At the DFT (r2SCAN) level, the (10-14) surface of CaMn2Nb3O9 (space group P3c1) shows a surface energy per unit area of 1.1 J/m2.